First-principles data

Crystal	Symmetry	Method	Remark	Minimum phonon frequency (negative if imaginary) [cm-1]	Maximum phonon frequency [cm-1]	Highest longitudinal-optic mode frequency at the Brillouin zone centre [cm-1]
Mg2CaSrF8	I-4, #82	DFT (r2SCAN)	has imaginary modes	-27	601	601